Calculated properties

Compound & Space group & System & Method & Remark & Result \\
\hline
GaB₅P₆ & P3m1 & - & HSE & - & calculated electronic band gap 0.00 eV \\
Pd₆MnCr & P4/mmm & in the CrMnNi₆ lattice & GGA-PBEsol & - & average DOS within approximately ±0.2 eV of the Fermi level 0.786 states/eV per atom; spin polarization around the Fermi energy 58.61 %; largest on-site spin moment 3.142 μ_B; magnetocrystalline anisotropy energy (positive for an easy axis) 0.016 meV atom⁻¹; uniaxial magnetocrystalline anisotropy constant Ku (positive for easy axis) 0.246 MJ/m³; orbital magnetic moment of the most magnetic element 0.023 μ_B \\
Nb2SSeTe2 & P3m1 & - & r²SCAN & - & average DOS within approximately ±0.4 eV of the Fermi level 0.729 states/eV per atom \\
ZnMg₄Te₅ & R3̄m & - & vdW-DF-C09 & - & V/N 25.7 Å³/atom \\
Si2GeC3 & Cm & +1.6% biaxial strain in the (100) plane, other dimensions held & GFN1-xTB (tight binding) & - & directionally averaged hole effective mass (harmonic mean) 0.910 mₑ \\
SrY2S3 & Immm & - & rSCAN & doubtful: it includes the strain energy of another functional's geometry & energy relative to the P3̄m1 (form 1) phase 32.38 meV atom⁻¹ \\
GaBiAg₂Se₄ & P1 & P1 configuration & WC & doubtful: it includes the strain energy of another functional's geometry & E − E(C2/m ordering) 2.732 meV atom⁻¹ \\
CH4 & I-43m & at 0.5 GPa & LDA & without LO-TO splitting & maximum zone-center phonon frequency (no LO-TO splitting) 3050 cm⁻¹ \\
AlFeHf₂ & P4/mmm & - & PET-OMat-S (machine-learned potential) & - & formation energy -0.30 eV atom⁻¹ \\
TaLaSn₂O₆ & R3̄ & - & r²SCAN & - & directionally averaged hole effective mass (harmonic mean) 0.702 mₑ; Voigt–Reuss–Hill shear modulus 29.72 GPa; aggregate Young's modulus Y (VRH) 78.30 GPa; C11 118.8 GPa; C12 90.88 GPa \\
Ga₅IrZr & P4/mmm & - & PET-OMat-S (machine-learned potential) & - & formation energy -0.48 eV atom⁻¹ \\
Zn₂PSb₃ & Cmc2₁ & - & PET-OMAD-S (machine-learned potential) & - & Voigt–Reuss–Hill shear modulus 17.22 GPa; aggregate Young's modulus Y (VRH) 46.56 GPa; Poisson's ratio νH in the Hill approximation 0.352; longitudinal wave speed cL in a polycrystal 3.720 km s⁻¹; polycrystalline transverse sound velocity 1.778 km s⁻¹; Debye temperature from elastic constants 199.0 K \\